{"compound": "Al2LiAgO4", "space_group": "P-6m2", "method": "HSE06", "calculated direct band gap [eV]": 4.507}
{"compound": "C14H4S12", "space_group": "P-1", "system": "at 2 GPa", "method": "HSE06+D3", "longest H–X distance (X = first-shell neighbor) [Å]": 1.083, "relative volume change [%]": -13.20}
{"compound": "orthorhombic ordered Ba₀.₅Ca₀.₅InBi₂", "space_group": "#74", "method": "PBEsol", "formation energy [eV per atom]": -0.44}
{"compound": "rhombohedral Al₂Pd₃Sn₃", "space_group": "#166", "method": "r2SCAN", "volume [Å³ per atom]": 18.6}